## WSTe in P-6m2, #187, neutral antisite S on the W sublattice (next to 6 S), 24-atom cell
DFT (LDA) results
theoretical occupied-unoccupied gap: 0.000 eV